Within DFT-PBEsol, Pb2Zn3SnS6 (P3m1) is found to have a mean atomic volume of 21.4 Å³/atom. Within PET-OMAD-S (machine-learned potential), hexagonal intermetallic ScAuGa (P$\bar{6}$m2) is found to have a mean atomic volume of 17.8 Å³/atom. rhombohedral TiV$_3$C$_3$ (titanium vanadium carbide) (R3m) (+1.5% biaxial strain in the (0001) plane) was studied in DFT-r2SCAN, where its mean atomic volume equals 10.4 Å³/atom. Within HSE06+D3(BJ), monoclinic IrSnSe$_4$ (iridium tin selenide) (P2/m) is found to have a mean atomic volume of 20.7 Å³/atom. rhombohedral Ba$_2$LaSbO$_6$ (R$\bar{3}$) was studied in DFT-PBEsol, where its mean atomic volume equals 15.9 Å³/atom. tetragonal intermetallic SrGaBi$_2$ (P4/mmm) was studied in DFT-r2SCAN, where its mean atomic volume equals 29.7 Å³/atom. tetragonal intermetallic BaSr$_4$Ca$_4$ (I4/mmm) was studied in DFT-HSE06, where its mean atomic volume equals 52.1 Å³/atom. Within SevenNet-0 (machine-learned potential), monoclinic CdGa$_4$P$_4$Se (Cm) is found to have a mean atomic volume of 22.2 Å³/atom. Within SevenNet-0 (machine-learned potential), tetragonal Al$_2$SnTe (aluminum tin telluride) (I$\bar{4}$2d) is found to have a mean atomic volume of 31.2 Å³/atom. Hf2SC MAX phase (P63/mmc) was studied in PET-MAD-S 1.6 (machine-learned potential), where its mean atomic volume equals 14.9 Å³/atom. monoclinic ordered Al$_{0.5}$In$_{0.5}$B$_4$P$_3$Sb$_2$ (Pm) (-1% uniaxial strain along [010]) was studied in DFT-r2SCAN, where its mean atomic volume equals 16.3 Å³/atom. trigonal ordered Ga$_{0.875}$Al$_{0.125}$Te$_{0.375}$Se$_{0.625}$ (P3m1) (at 8 GPa) was studied in PET-OMAD-S+D3(BJ) (machine-learned potential), where its mean atomic volume equals 21.5 Å³/atom.